Computed values

crystal & space group & case & functional & result \\
\hline
Sc₂AlGaN₄ & Pmmm & - & GGA-PBEsol & lowest zone-center optical phonon frequency (negative if imaginary) 59.63 1/cm \\
Ho3Fe6Al2 & Im-3m & - & GGA-PBE & E_form -0.20 eV/atom \\
Rb₅PCl₂ & P4/mmm & - & PBE+D3(BJ) & calculated VBM–CBM gap 0.41 eV \\
Fe2Co2PtNi & Amm2 & +1% biaxial strain in the (001) plane & GGA-PBE & average volume per atom 12.2 Å3/atom \\